We ran DFT-PBEsol on Th_Ir at the fcc Ir Σ9 (221)[1-10] symmetric tilt grain boundary (76-site bicrystal (narrowest width 5.4 Å, GBs 13 Å apart) with one Th per 0.45 nm² of GB, stretched normal to the GB plane at 0 K with the lateral cell vectors frozen) (remark: not checked against measurements) and found that its last normal stress before it first gives way is 18.6 GPa.